With DD-RSH-CAM, we obtain for GaAl5N6 (P3m1) (-2% [0001] uniaxial strain) a theoretical lowest direct bandgap of 5.491 eV. With SevenNet-0 (machine-learned potential), we obtain for YSc2InN4 (Pmm2) a compression modulus of 178 GPa.